According to r2SCAN meta-GGA, interstitial oxygen near the interface between amorphous HfO₂ and the underlying amorphous InGaZnO₄ (0.5 Å into the amorphous HfO2 from interface 1, bonded to 1 O + 1 Zn at charge +2, bonded to 1 Hf + 1 In + 1 Zn at charge -2) (remark: one site in one model; one charge is only metastable; the glass itself may hold the carrier; its depth differs with its charge; the same calculation in HSE06 missed its lab check) has a transition level above valence band of amorphous InGaZnO4 (+1/0) of 0.10 eV and a transition level above valence band of amorphous InGaZnO4 (0/-1) of 1.53 eV. According to HISS, near-interfacial V_O in model 2 of an amorphous SiO₂/InGaZnO₄ bilayer, both layers amorphous (site with 1 Ga, 1 In and 1 Zn neighbors in amorphous InGaZnO₄, 3.4 Å away from interface 2) (remark: one site in one model; a metastable level in HSE06; the glass itself may hold the carrier; the same calculation in HSE06 missed its lab check) has a transition level above valence band of amorphous InGaZnO4 (+1/0) of 2.68 eV. According to HSE06 hybrid DFT, O vacancy near the amorphous Al₂O₃/amorphous InGaZnO₄ interface (6.6 Å deep in a-InGaZnO₄, measured from interface 2) (remark: one site in one model; the glass itself may hold the carrier; includes a wider rearrangement of the stack; a lower structure may be missing; this method missed its lab check) has a transition level above valence band of amorphous InGaZnO4 (+2/0) of 2.50 eV.